First-principles data

Task: estimate the r2SCAN result for Ge on the In site (Ge_In) (site 1 of 2) in Y3Sc3In2N8 (Pm) (1/4 substitution).
Answer: substitution energy 1.30 eV

Q: What does TASK give for 1T-HfTe2 (P-3m1)?
A: The density of states within about 0.4 eV of the Fermi level is 0.083 states/eV per atom.

Q: What does PBEsol give for Ni2Pd4AgBi (P4/mmm)?
A: The volume is 14.9 Å³ per atom.

Q: What does HSE12 give for an ultrathin sheet of ordered GeSe0.5Te0.5?
A: The calculated band gap is 0.98 eV.

Q: What does r2SCAN give for Rh3S8 (R-3)?
A: The density of states within about 0.4 eV of the Fermi level is 0.340 states/eV per atom.

Q: What does LDA give for Ca2Zn4Ga3Si (P-4m2)?
A: The density of states within about 0.4 eV of the Fermi level is 0.307 states/eV per atom.

Task: estimate the GAM result for a neutral Al vacancy in Sc3Al3WO12 (R3) (38-atom cell).
Answer: calculated gap between filled and empty levels 1.084 eV

Task: estimate the PBEsol result for the (100) surface of ScZrS (P4/nmm) (slab thickness = 7.2 Å).
Answer: surface energy 1.52 J/m²

Q: What does HISS give for the (110) surface of Zr5VRu4 (P4/mmm) (slab thickness = 4.6 Å) (remark: not the ground state; doubtful)?
A: The density of states within about 0.2 eV of the Fermi level is 0.597 states/eV per atom.

Q: What does PET-OMat-S+D3(BJ) (machine-learned potential) give for Ba2CaGa2P4 (C2/m)?
A: The bulk modulus is 49 GPa.

Q: What does GAM give for Ni8Sb (I4/mmm)?
A: The density of states within about 0.2 eV of the Fermi level is 1.400 states/eV per atom, the spin polarisation near the Fermi level is -60.59 % and the largest spin moment on one atom is 0.437 μB.

Q: What does r2SCAN give for a neutral Cu-site vacancy (V_Cu) (site 1 of 2) in NbCu2 (P6_3/mmc) (Cu-rich case, periodic cell with 36 atoms)?
A: The formation energy is 1.55 eV.